Simulation summary

- Na5Ca3Sb2O10 in P1, No. 1: r2SCAN+U, of the electrons alone, at long wavelengths Δn 0.111, refractive index n 1.860
- Mg3MnSe4 in P-43m: HSE06, on the structure from r2SCAN+rVV10, of the electrons alone, at long wavelengths Δn 0.000, refractive index n 2.119
- CaMg2F6 in P42/mnm, No. 136: r2SCAN, of the electrons alone, at long wavelengths Δn 0.020, refractive index n 1.413; vs measured: CaMg2F6 (phase not stated): refractive index = 1.411 (at 589 nm, greatest principal value)
- Ho3GaO6 in Cmc21, No. 36: r2SCANh, of the electrons alone, at long wavelengths Δn 0.038, refractive index n 1.929
- SrZn2O3 in Immm, No. 71: r2SCAN, of the electrons alone, at long wavelengths Δn 0.042, refractive index n 2.037
- Li2SnTeO6 in Pnn2: HSE06, of the electrons alone, at long wavelengths Δn 0.117, refractive index n 1.835
- BaGeTeO6 in P312, No. 149: r2SCAN, of the electrons alone, at long wavelengths Δn 0.113, refractive index n 1.801
- HfSi2O6 in C2/c, No. 15: r2SCAN, of the electrons alone, at long wavelengths Δn 0.045, refractive index n 1.701
- Ba3Al2P4 in Pnma, No. 62: HSEsol, of the electrons alone, at long wavelengths Δn 0.087, refractive index n 2.781
- Ni2Co(PO4)2 in P21: HSE06, on the structure from r2SCAN+U, of the electrons alone, at long wavelengths Δn 0.087, refractive index n 1.770
- MgZn2Se3 in Cc, No. 9: HSEsol, of the electrons alone, at long wavelengths Δn 0.009, refractive index n 2.336
- Föppl-structure lithium peroxide: PBE0, of the electrons alone, at long wavelengths Δn 0.233, refractive index n 1.632
- WSb14O24 in P1: r2SCANh, of the electrons alone, at long wavelengths Δn 0.054, refractive index n 1.960
- Cu2ZnSiSe2S2 in Pmn21, No. 31: r2SCAN, of the electrons alone, at long wavelengths Δn 0.164, refractive index n 2.709
- orthorhombic zinc silicon nitride: HSE06, of the electrons alone, at long wavelengths Δn 0.036, refractive index n 2.147; vs measured: ZnSiN2 (Pna21): refractive index = 2.205 (film, at 676.4 nm, along c, TE max guided mode, assumed to be n_z)
- Na2LiInP2 in Ibam, No. 72: HSE06, of the electrons alone, at long wavelengths Δn 0.402, refractive index n 2.624
- lanthanum titanium oxynitride in I212121, No. 24: r2SCAN, of the electrons alone, at long wavelengths Δn 0.449, refractive index n 2.777
- Ba3Ge2As4 in P21/c, No. 14: r2SCAN, of the electrons alone, at long wavelengths Δn 0.284, refractive index n 3.199
- grossular (Ca3Al2Si3O12): r2SCANh, of the electrons alone, at long wavelengths Δn 0.000, refractive index n 1.725; vs measured: refractive index = 1.734 (grossular, at 589 nm, approximate)
- Ba2ZnTeO6 in Fm-3m, No. 225: r2SCAN0, of the electrons alone, at long wavelengths Δn 0.000, refractive index n 1.938
- A-lanthanum oxide: r2SCAN, of the electrons alone, at long wavelengths Δn 0.028, refractive index n 2.110; vs measured: refractive index = 1.89 (at 2000 nm)
- CuPt-ordered Ga0.5Al0.5As: HSEsol, of the electrons alone, at long wavelengths Δn 0.012, refractive index n 3.075
- La3YO6 in Ia-3, No. 206: HSE06, of the electrons alone, at long wavelengths Δn 0.000, refractive index n 1.925
- Mg2Sn3O8 in P63mc, No. 186: r2SCANh, of the electrons alone, at long wavelengths Δn 0.171, refractive index n 1.838